Computed values

Calculations on an O atom (neighbours Zn at 1.95 Å (which has 4 O), In at 2.14 Å (6 O), In at 2.15 Å (5 O), In at 2.47 Å (6 O)) in amorphous oxide of In and Zn in the atomic ratio 5:1 (sample 1, generated by quenching, no defect introduced, smeared by 1 eV, energy axis anchored to the peak position measured for ZnO) with r2SCAN with a full core hole (remark: not checked against measurements; a learned potential made the glass) yield an O K-edge absorption cross section at the 1st of 3 peaks of 1.05 Mb, an O K-edge XAS peak cross-section (peak 2 of 3) of 0.64 Mb and an O K-edge XANES peak cross-section (peak 3 of 3) of 0.65 Mb.
Calculations on a Cd substitutional on Al (Cd_Al) in sapphire (Al2O3) (charge 0, spin 1/2, about C1 symmetry, nucleus: Cd with 6 O at 2.03 to 2.23 Å, part of the defect, 2.18 Å from the atom with the most spin) with hybrid DFT (HSE06) yield a Voronoi spin population of the atom of 0.135 electrons, an integrated s spin density inside the atomic PAW sphere of -0.018 electrons, a PAW-sphere p spin population of the atom of -0.018 electrons, an integrated d spin density inside the atomic PAW sphere of 0.162 electrons and a N_f↑ − N_f↓ in the atom's PAW sphere of 0.001 electrons.
Calculations on an O atom (bonded to 1 Ga and 2 Zn; 4.00 Å from the defect) at interstitial H (charge +1; as a hydroxyl; nearest metals Zn at 2.4 Å, Zn at 2.4 Å, Zn at 2.5 Å, Ga at 2.6 Å and Zn at 2.6 Å) in non-crystalline In–Ga–Zn oxide with [In]:[Ga]:[Zn] = 1:3:6 with DFT (r2SCAN) (remark: such values missed their lab check; a learned potential made the glass) yield a nuclear quadrupole coupling constant C_Q of ¹⁷O of 3.25 MHz and a quadrupolar asymmetry parameter η_Q of 0.68.
With r2SCAN+rVV10//rev-vdW-DF2, we obtain for HCOOH* → HCOO* + H* on Ir(111) precovered with 3.9 CO/nm² (1.03 nm² of surface per periodic cell) (remark: the same calculation in rev-vdW-DF2 missed its lab check on clean surfaces' barriers; any barrier to entering the layer is left out) a transition-state energy relative to the gas-phase reactant of -0.44 eV.
With hybrid DFT (HSE06), we obtain for a Nb substitutional on Mg (Nb_Mg) in ordered Mg0.5Zn0.5Se in P-4m2 (ordered alloy) a FWHM at 300 K of the luminescence from electron capture by a centre of charge +2 of 0.36 eV.
With hybrid DFT (HSE06), we obtain for I on Sb's site in zinc-blende GaSb in F-43m (with the pure elements as reservoirs) (remark: an unsure finite-size correction; not checked against measurements) a midgap formation energy of 1.45 eV, a ground-state defect charge for E_F − E_V = E_g/2 of 2 e, a defect formation energy ΔH_D,q (q = +2, E_F = E_V) of 0.57 eV and a defect formation energy ΔH_D,q (q = 0, E_F = E_V) of 2.16 eV.
Calculations on dissociative electron capture by gaseous MoCl5(NiPr2) to form the MoCl5⁻ anion and neutral NiPr2 with ωB97M-V//ωB97X-D3(BJ) (remark: not checked against measurements; far from the other functionals; spin-contaminated) yield a thermochemical threshold at 0 K of -3.31 eV.
Calculations on P_Ru substitutional defect in amorphous Ru37Ta37N26 (arithmetic mean over sites) with RPBE on r2SCAN geometries (remark: not checked against measurements; a learned potential made the glass; only 1 site gave a value; sites were chosen for an easy hop of the host's atom) yield a defect-pair binding energy with a neighbouring V_Ru (positive: attractive, negative: repulsive) of 0.15 eV and a Q − Q_self for the vacancy hop, with Ru as the self-diffusing atom (barrier difference less binding) of -0.13 eV.
Calculations on O at a subsurface interstitial site of Al-terminated Al3Ti(110) (weakest-bound O at 5.7 atoms/nm² (4/cell), most stable site at 2.15–5 Å depth, others still adsorbed) with rev-vdW-DF2 yield a largest atomic displacement in the host lattice caused by all the cell's oxygen atoms together of 0.46 Å and a total strain energy of the substrate in the simulation cell, arising from all its O atoms of 1.25 eV.
Calculations on the reaction O-H* + Ta(NtBu)(NEt2)3 → O-Ta(NtBu)(NEt2)2* + HNEt2 (first ligand exchange) on amorphous Ta2O5 surface with an OH density of 4.7 nm⁻² (cell cross-section 1.27 nm² parallel to the surface) with HSE06-D3(BJ)//r2SCAN+rVV10 (remark: r2SCAN+rVV10 missed its lab check on barriers; no saddle was found; one patch of a glass that a learned potential made; the barrier from the intact adsorbed state is unknown) yield an overall energy barrier including desorption (largest rise from any state to a later one) of 0.69 eV.
Calculations on a Zn atom (bonded to 4 O at 1.92 to 2.10 Å) in amorphous In-Ga-Zn oxide (In:Ga:Zn = 2:1:1) (defect-free, quenched sample 8) with DFT (r2SCAN) (remark: such values missed their lab check; a learned potential made the glass) yield a C_Q (e²qQ/h) of ⁶⁷Zn of 26.7 MHz and a quadrupolar asymmetry parameter η_Q of 0.36.
Calculations on interstitial H near the interface of SiO2 on the polar faces of 4H-SiC (3.1 Å into the amorphous SiO2 from interface 2, the C face, (000-1), of 4H-SiC against SiO2, bonded to 1 O at charge +1, bonded to 1 O at charge -1) with TASK (remark: one site in one model; one charge is only metastable; its rebonding leaves an atom further out short of a bond; the H stays a proton, with its electrons on the stack's own atoms; the same calculation in HSE06 missed its lab check) yield a +1/0 CTL referenced to the 4H-SiC VBM of -0.06 eV.
Calculations on the etch step (*Si)2SnCl2 + Cl2(g) → (*Si)SnCl3 + *SiCl (Cl2 breaking the Sn-Si back bond; once the site has reacted with 1 Cl2; Sn in place of the reacting Si atom) on Si(100)-(2×1), with one Cl on each dimer atom (1.18 nm² cell) with r2SCAN+rVV10 (remark: includes the strain of a crowded layer) yield a zero-point vibrational energy (ZPVE) correction to the pre-reaction adsorption energy of 0.02 eV.
Calculations on the reaction Si-O + HCl → Si-Cl + H-O of one molecule with one Si-O bond in borophosphosilicate glass with three B and two P to 14 Si (modelled as Si28B6P4O75) (at one 1.61 Å bond picked as typical, with the attacked Si bonded to 4 O, and the leaving O to 2 Si at an angle of 147° to the bond) with r2SCAN+rVV10 (remark: the glass is a bond-switching model) yield a zero-point correction ΔE_ZPE for the intact molecule adjacent to the bond before reaction (vs. isolated molecule and pristine glass) of 0.06 eV and a ΔE_ZPE for the reaction (starting from the free gas and the empty glass) of 0.14 eV.
Calculations on Ga at the Σ11 (332)[1-10] symmetric tilt grain boundary in bcc Mo (one solute atom per 0.93 nm²) with DFT (r2SCAN) (remark: this method missed its lab check) yield a lowest segregation energy, referenced to a substitutional site in bulk Mo (negative values favour segregation) of -0.56 eV.
Calculations on the reactant complex of the gas-phase reaction Hf(CH3O)(MeCp)2(CH3) + Si(O)(OSiH3)2 → Hf(OSi(CH3)(OSiH3)2)(CH3O)(MeCp)2 (singlet; second reactant: a molecular model of a silanone, which is an Si=O; surface modeled: silica) with ωB97X-D3(BJ) yield a ΔS(298 K, 1 bar) relative to separated reactants of -213.6 J/(mol K) and a net charge of the first reactant fragment from Hirshfeld population analysis of 0.56 e.
Calculations on polar Pca2₁ HfO2 with cation-site La and anion-site H fractions of 6.25% and 3.12% respectively (σ = 0, one Hf30La2O62H2 SQS supercell, coherent polarization reversal with polar/spacer layer exchange) with r2SCAN+rVV10 yield an average displacement of the anions with respect to the cations of 0.554 Å and a path-averaged dynamical charge of the anion of -1.91 e.
Calculations on adsorbed atomic H on the Al-terminated (001) surface of θ-phase CuAl2 with a preadsorbed I coverage of 6.8 nm⁻² (1.46 nm² of surface per periodic cell) with rev-vdW-DF2 (remark: the surface itself rearranges) yield a nearest surface Al distance from adsorbate H of 1.81 Å.
With B3LYP-D4/C-PCM, we obtain for the first intermediate in the aqueous cleavage of the Ge-N bond of GeF3-NHGe(OH)3 (a cluster model of the oxidised surface of a nitride of Ge) by H3PO4 (3 further explicit waters, etchant at 1 mol/L, associative path; at this point: adduct) a Ge–N(leaving group) distance of 1.804 Å, an internuclear separation R(Ge–O) of the new bond of 1.942 Å and an entering group–reaction centre–leaving group bond angle of 88 °.
With r2SCAN+rVV10 on rescaled r2SCAN geometries, we obtain for Br trapped at a vacancy of Si in NiSi in Pnma (Br next to 6 Ni and 2 Si) (remark: not checked against measurements; the small cell strains the interstitial, raising its energy) a ZPE-uncorrected E_bind(Br_i–vacancy) with attraction taken as positive of 4.13 eV and a trapping energy of interstitial bromine at the vacancy (positive if trapping is favourable, including r2SCAN zero-point energy) of 4.13 eV.
Calculations on iodine transfer to the surface (SiH2I2* → SiH2I* + I*) on tetragonal MoSi2(112) with Si termination and an initial I adatom density of 5.6 nm⁻² (1.24 nm² of surface per periodic cell) with harmonic transition-state theory on rev-vdW-DF2 (remark: this method missed its lab check on clean surfaces' barriers; the surface itself rearranges; the layer rearranges into a higher form than its reference, and a lower one may exist; an adsorbed state may be short-lived; the barrier may be far too high, as the path may not begin at the reactant's lowest pose; the search may have missed a lower arrangement of the layer) yield a log10 of the backward rate constant in site⁻¹ s⁻¹ at 300 °C and unit coverages of 6.1.
Calculations on wurtzite AlN with Sr on 25% of the cation sites and Sn on 25% of the cation sites (stress-free, one quasi-random Al24Sr12Sn12N48 cell) with hybrid DFT (HSE06) (remark: this method missed its lab check) yield a calculated band gap (counting any defect levels) of 1.11 eV.
Calculations on a Sb substitutional on Ga (Sb_Ga) in zinc-blende GaP (charge -1, spin 1/2, about C3v symmetry, nucleus: P with 4 Ga at 2.36 to 2.37 Å, 3.85 Å from the atom with the most spin, mean of 3 alike) with hybrid DFT (HSE06) (remark: the isotropic part lacks core polarization) yield an A_iso(³¹P) of 52.1 MHz and a dipolar ³¹P hyperfine coupling T (A∥ = A_iso + 2T) of 1.95 MHz.
With LAK ΔSCF on r2SCAN geometries, we obtain for a Ti atom (bonded to 1 H at 1.95 Å, 3 N at 2.03 to 2.10 Å and 1 O at 2.21 Å; bonded to the added H; in the electrode's outer plane) at interstitial H (0.9 Å outside the electrode's outer plane) in a stack of monoclinic HfO2(001) slab contacted on both sides by TiN(111) (remark: atoms' shifts narrowly missed their lab check; one small model of the interface) a Ti 2p binding energy shift with respect to the same atom without the defect of 0.00 eV.
With r2SCAN+rVV10, we obtain for the reaction Si-O + NH3 → Si-NH2 + H-O of one molecule with one Si-O bond in densified amorphous SiO2 (at one 1.63 Å bond picked for a low product, with the attacked Si bonded to 4 O, and the leaving O to 2 Si at an angle of 138° to the bond, with the molecule beside it, before it reacts) (remark: the glass is a bond-switching model; other bonds change too) a net charge on the attacked Si by Bader partitioning of 3.25 e, a QTAIM charge of the leaving O atom of -1.62 e, a net atomic charge of the molecule's N from Bader analysis of -1.38 e and a net atomic charge of the transferred H from Bader analysis of 0.47 e.
Calculations on Pca2₁ ZrO2 with Ge on 6.25% and Ce on 6.25% of the cation sites (zero external stress, random alloy modelled by one Zr28Ge2Ce2O64 SQS) with r2SCAN+rVV10 yield an effective coordination number (ECN) of Ge of 5.2, an average length of bonds to Ge of 1.912 Å, an effective coordination number (ECN) of Zr of 6.4, an average length of bonds to Zr of 2.135 Å, an effective coordination number (ECN) of Ce of 6.6 and an average length of bonds to Ce of 2.256 Å.
With rev-vdW-DF2, we obtain for Si3H8 adsorbed on Si-terminated Mo3Si(110) precovered with 8.9 Si per nm² (1.35 nm² cell) a longest Si–H bond in the adsorbed species of 1.50 Å and an internal Si-Si bond length of the adsorbate of 2.35 Å.
Calculations on a Co substitutional on B (Co_B) in c-BN (charge 0, spin 1, about Cs symmetry, nucleus: B with 4 N at 1.55 to 1.58 Å, 2.59 Å from the atom with the most spin, mean of 2 alike) with hybrid DFT (HSE06) yield a ¹¹B quadrupolar coupling constant C_Q of -0.20 MHz, a Voronoi spin population of the atom of 0.004 electrons, an integrated s spin density inside the atomic PAW sphere of 0.001 electrons and a PAW-sphere p spin population of the atom of 0.001 electrons.
With DFT (r2SCAN), we obtain for a Zn atom (bonded to 4 O; 2.45 Å from the defect) at interstitial H (charge +1; as a hydroxyl; nearest metals Zn at 2.3 Å, Zn at 2.5 Å, In at 2.6 Å, In at 2.8 Å and In at 2.8 Å) in non-crystalline In–Ga–Zn oxide with [In]:[Ga]:[Zn] = 3:1:1 (remark: not checked against measurements; a learned potential made the glass; includes a lasting rearrangement of the glass; without the cell's charged background, about 0.2 eV higher per unit of positive charge; with the core hole its sign may differ) an initial-state Zn 1s binding energy relative to the average for zinc in the defect-free film of 0.07 eV and an initial-state Zn 1s core-level binding energy shift relative to the same atom in the defect-free structure of -0.17 eV.
Calculations on Cl occupying the oxygen site in amorphous 1:4:1 In-Ga-Zn oxide (averaged across sites) with DFT (r2SCAN) (remark: a learned potential made the glass; not checked against measurements; some of its traps are shallow in r2SCAN, and may ionise in a larger cell) yield a (1+/1-) transition level below the conduction band of -0.65 eV.
With r2SCAN on r2SCAN+rVV10 geometries, we obtain for a surface Si atom (bonded to 3 C, and to N of the adsorbate; level with the adsorbate-free surface's top heavy atom) beside intact adsorbed SiMe3(NMe2) on bare 4H-SiC(11-20) (coverage 0.93 per nm²) (remark: at best metastable, as a reacted form is lower) a ground-state partial charge on Si from Bader analysis of 2.77 e and a Q_Bader of Si (final state, incl. core-hole charge) of 1.89 e.
Calculations on F on O's site next to La on Zr's site in ZrSiO4 in I41/amd (charge +1, spin 1/2, about C1 symmetry, nucleus: Zr with 8 O at 2.05 to 2.31 Å, 2.11 Å from the atom with the most spin) with DD-PBE0 on HSE06 geometries (remark: the defect's images may have set the spin's place) yield a quadrupole interaction constant eQV_zz/h for zirconium-91 of -25.6 MHz and a Voronoi spin population of the atom of -0.014 electrons.